DFT results

Calculations on RbCu4S3 in #123 (cell and coordinates from the r²SCAN meta-GGA) with PBEsol + Boltzmann transport with a constant relaxation time (remark: the same calculation in r2SCAN missed its lab check on Hall coefficients for a constant mean free path; so anisotropic that a polycrystal's value can lie far from the mean) yield an ordinary low-field Hall coefficient RH for B ∥ a at 295 K (negative for electrons) of 8.18 ×10⁻¹⁰ m³/C, a normal Hall coefficient at 295 K in a weak magnetic field parallel to c (negative for n-type conduction) of 3.04 ×10⁻¹⁰ m³/C and an orientation-averaged normal Hall coefficient at 295 K (low field, negative for n-type conduction) of 6.47 ×10⁻¹⁰ m³/C.